crystal, symmetry, theory, result
Co3Pt7, C2/m, r2SCAN meta-GGA, D(EF) 0.84 per eV per atom
La5Pb3Se, P63/mcm, r2SCAN meta-GGA, volume 32.9 Å3/atom
RaSi7P10, P1, r2SCAN shifted to the HSE06 gap, calculated optical absorption onset relative to Eg 0.29 eV; photon energy hν at the 10 per micron onset of direct absorption 2.61 eV; absorption coefficient at 589 nm from direct transitions 3.9 per μm; ideal solar cell efficiency for a 0.5 μm thick absorber with direct absorption only 22.9 %
YPdZn, P-62m, r2SCAN meta-GGA, Y 4d orbital occupancy per atom 2.2; barycentre of the filled part of the Y 4d band referenced to the Fermi energy -2.36 eV; Pd 4d orbital occupancy per atom 9.4; barycentre of the filled part of the Pd 4d band referenced to the Fermi energy -3.54 eV; Zn 3d orbital occupancy per atom 10; barycentre of the filled part of the Zn 3d band referenced to the Fermi energy -7.27 eV
ZnMnO3, Pnma, r2SCAN+U, mean Bader charge on zinc atoms 1.34 e; mean Bader charge on manganese atoms 2.01 e; mean Bader charge on oxygen atoms -1.12 e
AgCu4(PO4)3, C2/c, r2SCAN meta-GGA, CBM effective mass 19.00 m₀
Sc6Ni2N, P21/c, r2SCAN meta-GGA, ρλ along the worst axis 34.4 ×10⁻¹⁶ Ω m²
PtCu2Zn, Pmmn, r2SCAN meta-GGA, ρλ along the worst axis 10.4 ×10⁻¹⁶ Ω m²